{"formula": "WMoS3Te", "sg": "Pm", "case": "sheet, 1 layer", "xc": "HSE06+D3", "cleavage energy [J/m²]": 0.3}
{"formula": "InSb3S2Te4", "sg": "P1", "case": "2D slab, 1 monolayer", "xc": "r²SCAN+D3(BJ)", "cleavage energy [J/m²]": 0.3}
{"formula": "mercury dibromide", "sg": "P-3m1", "case": "2D slab, number of layers: 4", "xc": "r²SCAN+D3(BJ)", "cleavage energy [J/m²]": 0.2}
{"formula": "SnMoS3Se", "sg": "C2/m", "case": "sheet, 1 layer", "xc": "rVV10", "cleavage energy [J/m²]": 0.4}